First-principles data

## thulium(III) hydroxide (Tm(OH)3) [Cc]
optB86b-vdW results
remark: 4f levels left out
theoretical smallest direct band-gap energy Eg,dir: 5.03 eV

## RbMgP [P4/nmm]
HSE06 results
theoretical smallest direct band-gap energy Eg,dir: 2.35 eV

## MnMoTeO6 [P2_12_12]
HSE06 results
theoretical smallest direct band-gap energy Eg,dir: 3.19 eV

## AsSeS [P3_121]
HSE06 results
theoretical smallest direct band-gap energy Eg,dir: 2.67 eV

## Ra2CdWO6 [I-42m]
r²SCANh results
theoretical smallest direct band-gap energy Eg,dir: 2.93 eV
density ρ: 7.30 g/cm^3
energy relative to the most stable decomposition products: 286 meV per atom

## LiLaTe2 [I41/amd]
HSE06 results
theoretical smallest direct band-gap energy Eg,dir: 1.84 eV

## CsMg4As3 [P4/mmm]
HSE06 results
theoretical smallest direct band-gap energy Eg,dir: 1.88 eV

## K2NaTlF6 [Fm-3m]
HSE06 results
theoretical smallest direct band-gap energy Eg,dir: 5.72 eV
density ρ: 4.14 g/cm^3
energy relative to the most stable decomposition products: 21 meV per atom

## K2AuBr4 [P2/m]
HSE06 results
theoretical smallest direct band-gap energy Eg,dir: 0.79 eV

## CaLaAlO4 [I4mm]
HSE06 results
theoretical smallest direct band-gap energy Eg,dir: 4.93 eV

## NaBaP [P-62m]
PBE results
theoretical smallest direct band-gap energy Eg,dir: 0.91 eV

## RbCu3O2 [P-3m1]
HSE06 results
theoretical smallest direct band-gap energy Eg,dir: 2.82 eV

## CaPoF6 [P4_2/m]
HSE06 results
theoretical smallest direct band-gap energy Eg,dir: 6.33 eV
density ρ: 5.27 g/cm^3
energy relative to the most stable decomposition products: 16 meV per atom

## iron(III) molybdate (Fe2Mo3O12) [Imm2]
r²SCAN+U results
theoretical smallest direct band-gap energy Eg,dir: 2.72 eV

## Cs2VF6 [Cmcm]
r2SCAN results
theoretical smallest direct band-gap energy Eg,dir: 0.88 eV

## CsLu2O3(OH) [I4mm]
HSE06 results
theoretical smallest direct band-gap energy Eg,dir: 4.18 eV

## Al(IO3)3 [P63]
HSE06 results
theoretical smallest direct band-gap energy Eg,dir: 4.97 eV
theoretical band gap with SOC: 4.79 eV

## CsIrO4 [C2/c]
HSE06 results
theoretical smallest direct band-gap energy Eg,dir: 1.89 eV

## Lu4N2S3 [Pnnm]
HSE06 results
theoretical smallest direct band-gap energy Eg,dir: 2.42 eV

## PtI3Cl [Pc]
r²SCAN+rVV10 results
theoretical smallest direct band-gap energy Eg,dir: 0.73 eV

## BaMgZn4P4 [P-3m1]
r2SCAN results
theoretical smallest direct band-gap energy Eg,dir: 1.07 eV

## CoScF6 [R-3]
PBE0 results
theoretical smallest direct band-gap energy Eg,dir: 4.93 eV
density ρ: 3.04 g/cm^3

## (SO2)(SCl3)(SO3Cl) [P1]
HSE06 results
theoretical smallest direct band-gap energy Eg,dir: 4.03 eV

## MnSiP2 [I-42d]
HSE06 results
theoretical smallest direct band-gap energy Eg,dir: 2.31 eV

## Na2ThTeO6 [P4_2]
HSE06 results
theoretical smallest direct band-gap energy Eg,dir: 4.92 eV

## Mg2MnN3 [Cmc2_1]
HSE06 results
theoretical smallest direct band-gap energy Eg,dir: 1.85 eV

## Pm2O3 [R-3c]
HSE06 results
remark: 4f levels left out
theoretical smallest direct band-gap energy Eg,dir: 5.79 eV

## AcPtSb [F-43m]
HSE06 results
theoretical smallest direct band-gap energy Eg,dir: 0.06 eV

## AgVF7 [P-1]
r²SCAN+U results
theoretical smallest direct band-gap energy Eg,dir: 1.07 eV

## NaNd(CO3)2 [Pmc21]
PBE results
remark: 4f levels left out
theoretical smallest direct band-gap energy Eg,dir: 4.74 eV

## LuTeCl [P3m1]
HSE06 results
theoretical smallest direct band-gap energy Eg,dir: 3.11 eV

## NaAgS [Pnma]
HSEsol results
theoretical smallest direct band-gap energy Eg,dir: 1.01 eV
density ρ: 4.84 g/cm^3